DFT results

- LiBTeO5 [P21/c]: r2SCAN meta-GGA bulk modulus B0 137 GPa
- lithium zirconium nitride [P-3m1]: HSE06 hybrid DFT calculated minimum direct band gap 3.54 eV, calculated E_gap with SO coupling 2.76 eV
- LiAgInAlO4 [P21/m]: r2SCAN meta-GGA shear modulus 48 GPa, Young's modulus of elasticity 128 GPa
- 3C-SiC [F-43m], face: (1 0 0): r2SCAN+rVV10 (100) surface energy (lowest-energy termination) 3.42 J m-2
- La5YO8(NO3)2 [P-1]: r2SCAN meta-GGA bulk modulus B0 56 GPa
- ordered Hf0.75Ti0.25O2 [I-42m]: G0W0@r2SCAN offset of the lowest direct bandgap above the fundamental bandgap in one-shot GW before excitonic corrections 0.15 eV
- Sc3Ru2GaGe2 [Cmcm]: r2SCAN meta-GGA calculated density 6.40 g/cm³, energy relative to competing phases 107 meV per atom, cohesive energy per atom 5.12 eV per atom, total density of states (TDOS) at EF 0.51 per eV per atom
- V2W15In2 [P4/mmm]: r2SCAN meta-GGA calculated density 16.18 g/cm³, energy relative to competing phases 57 meV per atom, cohesive energy per atom 7.02 eV per atom, total density of states (TDOS) at EF 0.36 per eV per atom